r2SCAN+U predicts that Sr₂MnWO₆ [P2₁/c] has a B/G ratio of 2.18, a longitudinal sound velocity of 5.86 km s⁻¹, a shear-wave speed c_s of 3.13 km s⁻¹, a Debye sound velocity v_D of 3.49 km s⁻¹, a Debye temperature (Θ_D) of 442 K and a minimum lattice contribution to the thermal conductivity of 1.2 W m⁻¹ K⁻¹. DFT-r2SCAN gives LiCaN [Pnma] a ΔE(VB1–VB2) of 0.03 eV. DFT-r2SCAN predicts that Y₃Ni₄Cu₂ [C2/m] has a Re(ε) at 633 nm of -3.7 and an absorptive part ε_2 of the complex permittivity for 633 nm light of 19. DFT-r2SCAN gives Sc4Rh3Ge [Pmmm] a nearest-neighbour Sc–Rh distance of 2.76 Å and a nearest-neighbour Sc–Ge distance of 2.80 Å. r2SCAN+U predicts that MgMoF₅ [C2/c] has a volume of 13 Å³/atom. DFT-HSE06 predicts that NiFe(PO₄)₂ [R3] has a computed smallest direct band-gap energy E_g,dir of 1.66 eV. DFT-r2SCAN gives SrPdZnSn₂ [P4/nmm] a Bader partial charge averaged over Sr sites of 1.41 e, a Bader partial charge averaged over Pd sites of -1.00 e, a Bader partial charge averaged over Zn sites of -0.08 e and a Bader partial charge averaged over Sn sites of -0.16 e. r2SCAN+SOC gives Pb₂TeSe [R3̄m] a spin-splitting energy ΔE (VB) of 0.00 meV, a valence-band spin-splitting coefficient α of 0.00 eV Å, a conduction band spin-splitting energy of 0.00 meV and a spin-splitting parameter α of the conduction band of 0.00 eV Å.